First-principles data

Crystal; System; Method; Remark; d_min(H_molecule–O_inhibitor) [Å]; h(Ru) of the precursor above the uppermost heavy atom of the unperturbed layer [Å]; Bader charge of the adsorbate [e]
amorphous MoO3 with 4.1 OH per nm² (a model of molybdenum's native oxide); "tricarbonyl(trimethylenemethane)ruthenium adsorbed on a full inhibitor layer of butylphosphonic acid (bound by BuPO3H2 + OH* → PC4H10O3* + H2O; 3.4 per nm²), 1.46 nm² cell"; r2SCAN+rVV10; one patch of a glass that a learned potential made; 2.29; 0.7; -0.01